hybrid DFT (HSE06) predicts that Mo at the Fe position (Mo(Fe)) (4-fold site) in cubic triiron tetraoxide (Fd3̄m, No. 227) (sublattice concentration 1/12) has a density of states within about 0.4 eV of the Fermi level of 0.146 states/eV per atom, a spin polarisation near the Fermi level of -100 %, a net spin moment of the cell of 48 μB and a largest spin moment on one atom of 3.980 μB.

r²SCAN+D4 gives the NiAs-type aluminum monophosphide(112̄0) surface (P6₃/mmc, No. 194) (t_film = 10.7 Å) a density of states within about 0.4 eV of the Fermi level of 0.173 states/eV per atom.

vdW-DF2 gives Mo₂GaC MAX phase a density of states within about 0.4 eV of the Fermi level of 0.685 states/eV per atom.

DFT (r2SCAN) gives Pb at the Al position (Pb(Al)) in tetragonal MnIr₃Al₂ (P4/mmm, No. 123) (sublattice concentration 1/8) a density of states within about 0.4 eV of the Fermi level of 0.263 states/eV per atom, a net spin moment of the cell of 0.085 μB and a largest spin moment on one atom of 4.062 μB.

r²SCAN+SOC gives Al at the B position (Al(B)) in tetragonal LaIr₄B₄ (P4₂/n, No. 86) (sublattice concentration 1/16) a density of states within about 0.4 eV of the Fermi level of 0.285 states/eV per atom.

r²SCAN+D3(BJ) gives a neutral C-on-N antisite (C(N)) (site 1 of 3) in trigonal ZrNb₃CN₃ (P3m1, No. 156) (32 atoms/cell) a density of states within about 0.4 eV of the Fermi level of 0.371 states/eV per atom.

hybrid DFT (HSE06) gives a neutral Zr vacancy (V(Zr)) in cubic Zr₂Co₆B (Fm3̄m, No. 225) (36 atoms/cell) a density of states within about 0.4 eV of the Fermi level of 0.247 states/eV per atom, a spin polarisation near the Fermi level of -33.64 %, a net spin moment of the cell of 25.47 μB and a largest spin moment on one atom of 1.608 μB.

HISS predicts that Sb at the Mo position (Sb(Mo)) in perovskite CaMoO₃ (sublattice concentration 1/8) has a density of states within about 0.4 eV of the Fermi level of 0.078 states/eV per atom.

DFT (r2SCAN) predicts that Ga at the Sn position (Ga(Sn)) in orthorhombic SnGe₁₁ (C222, No. 21) (sublattice concentration 1/4) has a density of states within about 0.4 eV of the Fermi level of 0.103 states/eV per atom.

HSE12s predicts that Se at the S position (Se(S)) (site 2 of 3) in monoclinic Sc₅GeS₅ (C2/m, No. 12) (sublattice concentration 1/20) has a density of states within about 0.4 eV of the Fermi level of 0.186 states/eV per atom.

r²SCAN+rVV10 predicts that tetragonal RhNiAl₂ (P4/mmm, No. 123) (remark: doubtful: the average over energy may be far from the value at the Fermi level itself, and can even change the other way) has a density of states within about 0.4 eV of the Fermi level of 0.467 states/eV per atom.

DFT-PBEsol gives Ni substituting for Pd in LaPdAl11 (C2/m) (1 in 4) a density of states within about 0.4 eV of the Fermi level of 0.443 states/eV per atom.

DFT-PBEsol predicts that Ru at the Hf position (Ru(Hf)) (4-fold site) in tetragonal Hf₃Si₂ (P4/mbm, No. 127) (sublattice concentration 1/24) has a density of states within about 0.4 eV of the Fermi level of 0.629 states/eV per atom.

r²SCAN+D3(BJ) gives monoclinic Sb₂Ga₂STe₄Se (Cm, No. 8) a density of states within about 0.4 eV of the Fermi level of 0.156 states/eV per atom.

HISS predicts that a neutral Ir vacancy (V(Ir)) in trigonal IrRhNiAl₃ (P3m1, No. 156) (36 atoms/cell) has a density of states within about 0.4 eV of the Fermi level of 0.303 states/eV per atom.

r²SCAN+SOC predicts that a neutral La-on-Y antisite (site 1 of 2) in La12Y3In (P4/mmm) (32-atom cell) has a density of states within about 0.4 eV of the Fermi level of 1.403 states/eV per atom.

TM gives a neutral Li interstitial in BaZrP2 (R-3m) (28-atom cell) (remark: doubtful: the average over energy may be far from the value at the Fermi level itself, and can even change the other way) a density of states within about 0.4 eV of the Fermi level of 0.200 states/eV per atom.

TM gives BaAu6Si8 (R-3) a density of states within about 0.4 eV of the Fermi level of 0.356 states/eV per atom.

DFT (r2SCAN) predicts that a neutral Nb vacancy (V(Nb)) in tetragonal Ta₂NbAl₉ (I4/mmm, No. 139) (48 atoms/cell) has a density of states within about 0.4 eV of the Fermi level of 0.195 states/eV per atom.

OFR2 gives La2Ag3Cu (Pmm2) a density of states within about 0.4 eV of the Fermi level of 0.746 states/eV per atom.

DFT-PBEsol gives orthorhombic EuHgSnS₄ (Ama2, No. 40) a density of states within about 0.4 eV of the Fermi level of 1.321 states/eV per atom, a spin polarisation near the Fermi level of 88.18 % and a largest spin moment on one atom of 6.748 μB.

HISS predicts that Ga substituting for Zn in Mg4NiZn (Fmmm) (1 in 4) has a density of states within about 0.4 eV of the Fermi level of 0.296 states/eV per atom.

hybrid DFT (HSE06) predicts that Ge at the As position (Ge(As)) (5-fold site) in tetragonal Sr₂Pd₄PAs₃ (P4̄m2, No. 115) (sublattice concentration 1/12) has a density of states within about 0.4 eV of the Fermi level of 0.385 states/eV per atom.

HSE12s predicts that a neutral Y-on-Zn antisite (Y(Zn)) in tetragonal Y₃Zn₂Ga (P4/mmm, No. 123) (24 atoms/cell) has a density of states within about 0.4 eV of the Fermi level of 0.738 states/eV per atom.

HISS gives Al at the Ge position (Al(Ge)) in trigonal Rh₃Ge₂ (P3̄m1, No. 164) (sublattice concentration 1/12) (remark: doubtful) a density of states within about 0.4 eV of the Fermi level of 0.239 states/eV per atom.

hybrid DFT (HSE06) predicts that a neutral Se self-interstitial (Seᵢ) in tetragonal MgIn₅Se₈ (I4̄m2, No. 119) (28 atoms/cell) has a density of states within about 0.4 eV of the Fermi level of 0.052 states/eV per atom.

DFT (r2SCAN) gives cubic RhAuCu₄ (F4̄3m, No. 216) a density of states within about 0.4 eV of the Fermi level of 0.426 states/eV per atom.

vdW-DF2 predicts that Mo substituting for Zr (13-fold site) in Co2Zr3Si4 (C2/m) (1 in 9) has a density of states within about 0.4 eV of the Fermi level of 0.661 states/eV per atom.

DFT (r2SCAN) gives Mg at the Au position (Mg(Au)) in tetragonal TiAu₂ (I4/mmm, No. 139) (25% Mg doping) (remark: doubtful: the cells may differ in a second way, such as a distortion that only some of them made, so their differences needn't come from the stated change) a density of states within about 0.4 eV of the Fermi level of 0.523 states/eV per atom, a spin polarisation near the Fermi level of 45.76 %, a net spin moment of the cell of 1.93 μB and a largest spin moment on one atom of 0.988 μB.

MS-PBEl gives tetragonal Ti₄Mo₂CoNi (I4/mmm, No. 139) a density of states within about 0.4 eV of the Fermi level of 0.914 states/eV per atom and an energy of mixing from Ti2MoNi and Ti2MoCo in the P4/mmm structure of 22.30 meV/atom.

vdW-DF2 gives HfRhNi4 (F-43m) a density of states within about 0.4 eV of the Fermi level of 1.599 states/eV per atom.

OFR2 gives Mo at the Cr position (Mo(Cr)) in tetragonal V₅W₂Cr (I4/mmm, No. 139) (sublattice concentration 1/4) a density of states within about 0.4 eV of the Fermi level of 1.155 states/eV per atom.